Computed values

Task: estimate the rev-vdW-DF2 result for the reaction IrCp(CO)2* → Ir(cyclo[CCHCHCHCH])(CO)2* + H* on Ir(111) precovered with 1.2 (Cp) per nm² (1.61 nm² surface supercell) (remark: this method missed its lab check on clean surfaces' barriers).
Answer: energy of the transition state relative to the gas-phase reactant -2.60 eV and energy of the transition state less that on the clean surface, both relative to the gas 0.26 eV

Q: What does RPBE//rev-vdW-DF2 give for the reaction Ru(CH3)Cp(CO)2* → Ru(cyclo[CCHCHCHCH])(CH3)(CO)2* + H* on Ru(0001) precovered with 6.3 CH3 per nm² (1.59 nm² surface supercell) (remark: the layer rearranges into a higher form than its reference, and a lower one may exist; the search may have missed a lower arrangement of the layer; any barrier to entering the layer is left out)?
A: The energy of the transition state relative to the gas-phase reactant is 2.47 eV.